DFT results

Compound & Space group & Method & Unscreened free-electron (Drude) plasma energy [eV] & Minimum unscreened plasma energy over polarizations [eV] & Lowest plasmon frequency [eV] & Total solar absorptance of an opaque surface [%] & T$_{vis}$ of a 10 nm film [%] & Hyperbolic window width [eV] \\
\hline
HfRh & Pnma, #62 & DFT-r2SCAN & 3.24 & 2.63 & 13.99 & 46 & 25 & 0.00 \\